Computed values

compound	system	theory	remark	result
(101) surface of α-cristobalite SiO2 bearing 2.4 trimethylsiloxy and 2.4 OH groups per square nanometer	Cl atom (bonded to Ta; Cl-Ta 2.32 Å; one of 4 alike) of intact adsorbed TaCl5, adsorption density 0.61 nm⁻²	r2SCAN ΔSCF on r2SCAN+rVV10 geometries	not checked against measurements; one of several forms of this termination	Cl 2p3/2 core-level shift vs. the mean of the 5 Cl atoms bonded to Ta in gas-phase TaCl5 -2.03 eV; initial-state term of the Cl 2p3/2 core-level binding-energy shift relative to Cl with an Ta neighbour in gaseous TaCl5, averaged over 5 such atoms -1.12 eV; final-state effect on the Cl 2p3/2 BE shift, referenced to Cl bonded to Ta in the gas-phase TaCl5 molecule (average of 5 such atoms) -0.91 eV
adsorbate-free Ta (110) facet	Cl atom (in ClSi; bonded to Si) of reacted Si2Cl6 (split into ClSi (on Ta), 5 × Cl (on Ta) and Si (on Ta)), adsorption density 0.81 nm⁻²	r2SCAN ΔSCF on r2SCAN+rVV10 geometries	not checked against measurements; other products may be lower	Cl 2p3/2 BE shift (after adding the work function of the surface without adsorbates, reference: Cl attached to Si in Si2Cl6 vapor) -2.81 eV; Cl 2p3/2 BE shift, initial-state part (adsorbate-free surface WF added, reference: Cl bonded to Si in gas-phase Si2Cl6) -0.52 eV; electronic relaxation part of the work-function-corrected chlorine 2p3/2 XPS shift vs. Cl attached to Si in Si2Cl6 vapour (Φ of the adsorbate-free surface added) -2.29 eV